Calculated properties

[r2SCAN on HSE06 geometries] monoclinic ZrO2 (space group P21/c), F-H pair (F_O–H_i), charge +1, spin 1/2, on the O site with 3 Zr at a mean 2.09 Å, about C1 symmetry, nucleus: Zr with 7 O at 2.05 to 2.25 Å, 3.34 Å from the atom with the most spin (remark: not checked against measurements; this charge is never the stable one): quadrupolar coupling constant of ⁹¹Zr = -30.7 MHz